Simulation summary

Compound & Symmetry & Case & Method & Voronoi atomic spin population ρ [electrons] \\
\hline
monoclinic HfO2 & P21/c & Si on Hf's site next to W on Hf's site, charge +1, spin 1/2, about C1 symmetry, nucleus: Si with 4 O at 1.64 to 1.71 Å, part of the defect, 3.82 Å from the atom with the most spin & HSE06 & 0.000 \\